Calculated properties

Compound; Space group; Functional; Result
ZnAl4; I4/m, No. 87; r²SCAN; "interband ε2 (0.5 eV) 94; interband ε2 (0.75 eV) 68; interband ε2 (1 eV) 30; interband ε2 (1.25 eV) 17; interband ε2 (1.5 eV) 16; interband ε2 (2 eV) 37"
Sc5Sb4Se; Immm; r²SCAN; "interband ε2 (3 eV) 13; interband ε2 (5 eV) 7.0"
Y4CoAu3; P4/mmm, No. 123; r²SCAN; "interband ε2 (3 eV) 8.9; interband ε2 (5 eV) 7.9"
Rh5Al2As; Pbam; r²SCAN; "interband ε2 (3 eV) 13; interband ε2 (5 eV) 7.3"
Y3Rh2Sn3; Cmcm, No. 63; r²SCAN; "interband ε2 (3 eV) 11; interband ε2 (5 eV) 8.0"
Sr3Rh2Bi4; C2/m, No. 12; r2SCAN+rVV10; "interband ε2 (3 eV) 11; interband ε2 (5 eV) 7.1"
AgPdTe4; P2/m, No. 10; r2SCAN+rVV10; "interband ε2 (0.5 eV) 84; interband ε2 (0.75 eV) 80; interband ε2 (1 eV) 55; interband ε2 (1.25 eV) 38; interband ε2 (1.5 eV) 30; interband ε2 (2 eV) 19"
Zr3Pd2In; P4/mmm, No. 123; r²SCAN; "interband ε2 (0.5 eV) 96; interband ε2 (0.75 eV) 58; interband ε2 (1 eV) 44; interband ε2 (1.25 eV) 26; interband ε2 (1.5 eV) 18; interband ε2 (2 eV) 15"
Y2Ir3Ge5; Ibam, No. 72; r²SCAN; "interband ε2 (3 eV) 14; interband ε2 (5 eV) 11"
AgCoTe2; R-3m; r2SCAN+rVV10; "interband ε2 (3 eV) 12; interband ε2 (5 eV) 8.9"
PtCuZn; P3m1; r²SCAN; "interband ε2 (0.5 eV) 4.6; interband ε2 (0.75 eV) 6.6; interband ε2 (1 eV) 23; interband ε2 (1.25 eV) 21; interband ε2 (1.5 eV) 21; interband ε2 (2 eV) 17"
Ta2Pt9Al; P4/mmm, No. 123; r²SCAN; "interband ε2 (0.5 eV) 26; interband ε2 (0.75 eV) 20; interband ε2 (1 eV) 32; interband ε2 (1.25 eV) 37; interband ε2 (1.5 eV) 29; interband ε2 (2 eV) 29"
RhPd3Pt4; Immm, No. 71; r²SCAN; "interband ε2 (0.5 eV) 159; interband ε2 (0.75 eV) 66; interband ε2 (1 eV) 40; interband ε2 (1.25 eV) 30; interband ε2 (1.5 eV) 24; interband ε2 (2 eV) 16"
V4Cr2Ga; R-3m, No. 166; r²SCAN; "interband ε2 (3 eV) 25; interband ε2 (5 eV) 9.8"
CaRh3ZnGa; P-6m2, No. 187; r²SCAN; "interband ε2 (0.5 eV) 51; interband ε2 (0.75 eV) 70; interband ε2 (1 eV) 62; interband ε2 (1.25 eV) 36; interband ε2 (1.5 eV) 28; interband ε2 (2 eV) 14"
Pd3PtAs2; Cmc21; r²SCAN; "interband ε2 (0.5 eV) 79; interband ε2 (0.75 eV) 61; interband ε2 (1 eV) 42; interband ε2 (1.25 eV) 41; interband ε2 (1.5 eV) 31; interband ε2 (2 eV) 20"
Ba2Rh3; Cmce, No. 64; r²SCAN; "interband ε2 (3 eV) 14; interband ε2 (5 eV) 5.8"
Ti3Zn4Ga2; C2/m, No. 12; r²SCAN; "interband ε2 (3 eV) 12; interband ε2 (5 eV) 22"
BaPd2Ge3; Cmcm, No. 63; r²SCAN; "interband ε2 (0.5 eV) 66; interband ε2 (0.75 eV) 58; interband ε2 (1 eV) 42; interband ε2 (1.25 eV) 28; interband ε2 (1.5 eV) 21; interband ε2 (2 eV) 13"
MnTaS4; C2/m, No. 12; r2SCAN+rVV10; "interband ε2 (3 eV) 7.6; interband ε2 (5 eV) 6.3"
Ba2Ag3ZnAl4; P-4m2, No. 115; r²SCAN; "interband ε2 (3 eV) 7.5; interband ε2 (5 eV) 4.6"
Gd2AuAl6Si4; R-3m; r²SCAN; "interband ε2 (3 eV) 18; interband ε2 (5 eV) 10"
Sr2Zn2GeSi; P-6m2; r²SCAN; "interband ε2 (0.5 eV) 5.9; interband ε2 (0.75 eV) 0.73; interband ε2 (1 eV) 0.30; interband ε2 (1.25 eV) 17; interband ε2 (1.5 eV) 16; interband ε2 (2 eV) 23"
Mg2Ag3Au4; C2/m, No. 12; r²SCAN; "interband ε2 (3 eV) 4.7; interband ε2 (5 eV) 4.1"